formula; space group; theory; calculated widest gap in the density of states around EF [eV]; calculated energy separation between the highest filled and lowest empty states [eV]; expt.
magnesium orthogermanate (Mg₂GeO₄); Imma; GW (G₀W₀@r2SCAN); 5.662; 5.662; Mg2GeO4 (spinel, Fd-3m): optical gap = 5.1 eV (film, spectroscopic ellipsometry)